First-principles data

## Cs3TlV2Cl9 (#12)
r²SCAN+U+rVV10 results
5p-projected electron count per Cs site in the occupied bands: 6.0
centre of gravity of the occupied Cs 5p states with respect to the top of the valence band: -7.74 eV
6s-projected electron count per Tl site in the occupied bands: 1.9
centre of gravity of the occupied Tl 6s states with respect to the top of the valence band: -3.76 eV
6p-projected electron count per Tl site in the occupied bands: 0.9
3d-projected electron count per V site in the occupied bands: 3.5

## MnPt2Au (#123)
DFT-r2SCAN results
3d-projected electron count per Mn site in the occupied bands: 5.5
occupied Mn 3d band center relative to the Fermi level: -2.99 eV
5d-projected electron count per Pt site in the occupied bands: 9.1
occupied Pt 5d band center relative to the Fermi level: -2.93 eV
5d-projected electron count per Au site in the occupied bands: 9.6
occupied Au 5d band center relative to the Fermi level: -4.72 eV

## SnSbP (#8)
r²SCAN+rVV10 results
5s-projected electron count per Sn site in the occupied bands: 1.6
occupied Sn 5s band center relative to the Fermi level: -6.97 eV
5p-projected electron count per Sn site in the occupied bands: 2.3
occupied Sn 5p band center relative to the Fermi level: -3.68 eV
5s-projected electron count per Sb site in the occupied bands: 1.7
occupied Sb 5s band center relative to the Fermi level: -9.33 eV

## RhGeS (#4)
DFT-r2SCAN results
4s-projected electron count per Ge site in the occupied bands: 1.5
centre of gravity of the occupied Ge 4s states with respect to the top of the valence band: -8.20 eV
4p-projected electron count per Ge site in the occupied bands: 2.4
centre of gravity of the occupied Ge 4p states with respect to the top of the valence band: -3.29 eV
4d-projected electron count per Rh site in the occupied bands: 8.1
centre of gravity of the occupied Rh 4d states with respect to the top of the valence band: -2.98 eV

## C8H10Cu2F4N4O2 (#14)
r²SCAN+rVV10 results
2p-projected electron count per N site in the occupied bands: 3.2
centre of gravity of the occupied N 2p states with respect to the top of the valence band: -5.18 eV
1s-projected electron count per H site in the occupied bands: 0.5
centre of gravity of the occupied H 1s states with respect to the top of the valence band: -7.15 eV
2p-projected electron count per F site in the occupied bands: 5.7
centre of gravity of the occupied F 2p states with respect to the top of the valence band: -3.75 eV

## Ni2PdBi4 (C2/m)
DFT-r2SCAN results
6p-projected electron count per Bi site in the occupied bands: 3.2
occupied Bi 6p band center relative to the Fermi level: -3.09 eV

## Ce4ZrO10 (#166)
DFT-r2SCAN results
2p-projected electron count per O site in the occupied bands: 4.7
centre of gravity of the occupied O 2p states with respect to the top of the valence band: -1.86 eV

## Fr2ThF7 (C2/c)
DFT-r2SCAN results
6d-projected electron count per Th site in the occupied bands: 1.1
centre of gravity of the occupied Th 6d states with respect to the top of the valence band: -2.25 eV
5f-projected electron count per Th site in the occupied bands: 0.5
centre of gravity of the occupied Th 5f states with respect to the top of the valence band: -1.32 eV
2p-projected electron count per F site in the occupied bands: 5.5
centre of gravity of the occupied F 2p states with respect to the top of the valence band: -1.28 eV

## Gd2Si2O7 (#12)
DFT-r2SCAN results
2p-projected electron count per O site in the occupied bands: 5.1
centre of gravity of the occupied O 2p states with respect to the top of the valence band: -2.17 eV

## Sr3NiP2 (#62)
r²SCAN+rVV10 results
3d-projected electron count per Ni site in the occupied bands: 9.1
centre of gravity of the occupied Ni 3d states with respect to the top of the valence band: -1.42 eV
3p-projected electron count per P site in the occupied bands: 4.7
centre of gravity of the occupied P 3p states with respect to the top of the valence band: -2.72 eV

## La2C2Cl (#15)
DFT-r2SCAN results
3p-projected electron count per Cl site in the occupied bands: 5.4
occupied Cl 3p band center relative to the Fermi level: -6.27 eV

## La4FeOS6 (#8)
DFT-r2SCAN results
2p-projected electron count per O site in the occupied bands: 4.7
centre of gravity of the occupied O 2p states with respect to the top of the valence band: -4.04 eV
3p-projected electron count per S site in the occupied bands: 4.7
centre of gravity of the occupied S 3p states with respect to the top of the valence band: -2.68 eV

## RbK2CoH6 (#225)
DFT-r2SCAN results
4p-projected electron count per Rb site in the occupied bands: 6.0
centre of gravity of the occupied Rb 4p states with respect to the top of the valence band: -11.69 eV
3p-projected electron count per K site in the occupied bands: 6.0
centre of gravity of the occupied K 3p states with respect to the top of the valence band: -14.13 eV
3d-projected electron count per Co site in the occupied bands: 8.0
centre of gravity of the occupied Co 3d states with respect to the top of the valence band: -0.59 eV

## Ba2ZnIn3Sn4 (#115)
DFT-r2SCAN results
5p-projected electron count per Ba site in the occupied bands: 6.0
occupied Ba 5p band center relative to the Fermi level: -14.65 eV
3d-projected electron count per Zn site in the occupied bands: 10
occupied Zn 3d band center relative to the Fermi level: -7.51 eV
5s-projected electron count per In site in the occupied bands: 1.2
occupied In 5s band center relative to the Fermi level: -6.13 eV

## Mg3MnAu6 (#11)
DFT-r2SCAN results
3d-projected electron count per Mn site in the occupied bands: 5.5
occupied Mn 3d band center relative to the Fermi level: -3.54 eV
5d-projected electron count per Au site in the occupied bands: 9.8
occupied Au 5d band center relative to the Fermi level: -4.87 eV

## CrSnMoO6 (P42nm)
r²SCAN+U results
3d-projected electron count per Cr site in the occupied bands: 4.0
centre of gravity of the occupied Cr 3d states with respect to the top of the valence band: -2.30 eV
5s-projected electron count per Sn site in the occupied bands: 0.6
centre of gravity of the occupied Sn 5s states with respect to the top of the valence band: -7.24 eV
5p-projected electron count per Sn site in the occupied bands: 0.8
centre of gravity of the occupied Sn 5p states with respect to the top of the valence band: -5.08 eV

## C18H24N4O8S2 (#2)
r²SCAN+rVV10 results
2p-projected electron count per N site in the occupied bands: 3.6
centre of gravity of the occupied N 2p states with respect to the top of the valence band: -6.39 eV
3p-projected electron count per S site in the occupied bands: 1.5
centre of gravity of the occupied S 3p states with respect to the top of the valence band: -6.70 eV

## La2Ir4ZnAs3 (P-4m2)
DFT-r2SCAN results
3d-projected electron count per Zn site in the occupied bands: 9.9
occupied Zn 3d band center relative to the Fermi level: -7.65 eV
4s-projected electron count per As site in the occupied bands: 1.5
occupied As 4s band center relative to the Fermi level: -12.49 eV
4p-projected electron count per As site in the occupied bands: 3.5
occupied As 4p band center relative to the Fermi level: -5.03 eV

## MoNi3Pt3 (#176)
DFT-r2SCAN results
4d-projected electron count per Mo site in the occupied bands: 5.2
occupied Mo 4d band center relative to the Fermi level: -3.52 eV
3d-projected electron count per Ni site in the occupied bands: 8.8
occupied Ni 3d band center relative to the Fermi level: -1.87 eV
5d-projected electron count per Pt site in the occupied bands: 8.9
occupied Pt 5d band center relative to the Fermi level: -4.01 eV

## C7H6NNaO3S2 (#19)
r²SCAN+rVV10 results
1s-projected electron count per H site in the occupied bands: 0.6
centre of gravity of the occupied H 1s states with respect to the top of the valence band: -6.20 eV
3p-projected electron count per S site in the occupied bands: 3.0
centre of gravity of the occupied S 3p states with respect to the top of the valence band: -2.64 eV

## Ba4Pt2I (R-3m)
r²SCAN+rVV10 results
5p-projected electron count per Ba site in the occupied bands: 6.0
occupied Ba 5p band center relative to the Fermi level: -14.14 eV
5d-projected electron count per Pt site in the occupied bands: 9.5
occupied Pt 5d band center relative to the Fermi level: -2.94 eV
5p-projected electron count per I site in the occupied bands: 5.7
occupied I 5p band center relative to the Fermi level: -4.72 eV

## YTiIr2Al (#119)
DFT-r2SCAN results
3p-projected electron count per Al site in the occupied bands: 2.2
occupied Al 3p band center relative to the Fermi level: -3.58 eV

## TaMn2Co3 (#65)
DFT-r2SCAN results
5d-projected electron count per Ta site in the occupied bands: 4.1
occupied Ta 5d band center relative to the Fermi level: -3.13 eV
3d-projected electron count per Mn site in the occupied bands: 5.7
occupied Mn 3d band center relative to the Fermi level: -2.38 eV
3d-projected electron count per Co site in the occupied bands: 7.8
occupied Co 3d band center relative to the Fermi level: -2.21 eV

## Cs5AtCl4 (#87)
r²SCAN+rVV10 results
5p-projected electron count per Cs site in the occupied bands: 6.0
centre of gravity of the occupied Cs 5p states with respect to the top of the valence band: -7.01 eV
6p-projected electron count per At site in the occupied bands: 5.7
centre of gravity of the occupied At 6p states with respect to the top of the valence band: -0.41 eV
3p-projected electron count per Cl site in the occupied bands: 5.8
centre of gravity of the occupied Cl 3p states with respect to the top of the valence band: -1.32 eV